Calculated properties

Ca2SbN3 in C2/m; diffusion Monte Carlo on cohesion (with LDA's fixed nodes, against r2SCAN); correction by diffusion Monte Carlo to the cohesive energy: -0.02 eV per atom
SrCuF₆ in P-1, No. 2; derived from r2SCAN and from the RPA on formation and cohesion (on r2SCAN's orbitals); excess of the RPA's formation energy over the functional's: 0.22 eV per atom
CuGeO₃ (copper germanate) in Cc, No. 9; r2SCAN+U; bulk modulus: 208 GPa; vs experimental value: CuGeO3 (orthorhombic, Pmma): bulk modulus 39.5 GPa (hydrostatic pressure medium, high-pressure X-ray diffraction)
CrVO₃ in R3c, No. 161; r2SCAN+U; shear modulus: 106 GPa; Young's modulus: 275 GPa
Li4C3 in C2/m, (110) surface; r2SCAN meta-GGA; surface energy: 0.6 J/m²
NiVTe2 in Pmna; r2SCAN+rVV10; calculated band gap: 0.0 eV
CrIr₂O₆ in Pnnm, No. 58; r2SCAN+rVV10; magnetic moment: 0.0 μB per atom
RbKBa₃Fe₄WO₁₃ in P6₃mc, No. 186; r2SCAN meta-GGA; density: 5.47 g/cm³; cohesive energy: 5.38 eV/atom
PaNiAg₄ in C2, No. 5; r2SCAN meta-GGA; density: 11.38 g/cm³; energy above competing phases: 35 meV/atom; cohesive energy: 3.82 eV/atom; states at Fermi level: 0.45 per eV per atom
Ge₃MoSe₆ in P-1, No. 2; r2SCAN+rVV10; volume: 25 Å³ per atom
MgS in P63/mmc; r2SCAN+rVV10; magnetic moment: 0.0 μB per atom
Co₂GeTe₅ in P2/m, No. 10; r2SCAN+rVV10 (remark: the magnetic order is undecided); magnetic moment: 0.1 μB per atom
BaMnO3 in P-6m2, (10-10) surface; r2SCAN meta-GGA; surface energy: 0.9 J/m²
Cs₃SmSb₂ in Ibam, No. 72; harmonic phonons in HSE06 (as a correction to r2SCAN's); lowest optical phonon at Γ (negative if imaginary) by HSE06: 24 cm⁻¹; highest phonon at Γ without the LO shift by HSE06: 153 cm⁻¹; lowest phonon among the waves that double the cell (negative if imaginary) by HSE06: 11 cm⁻¹; most imaginary phonon (negative, or 0 if there is none) by HSE06: 0 cm⁻¹; top of the phonon spectrum by HSE06: 156 cm⁻¹; mean phonon frequency by HSE06: 66 cm⁻¹
CaTiO3 in R-3; r2SCAN meta-GGA; density: 3.73 g/cm³; cohesive energy: 6.46 eV/atom; vs experimental value: CaTiO3 (orthorhombic perovskite, Pnma): density 4.03 g/cm³
Ba2GaO3 in P-31m; r2SCAN meta-GGA; magnetic moment: 0.0 μB per atom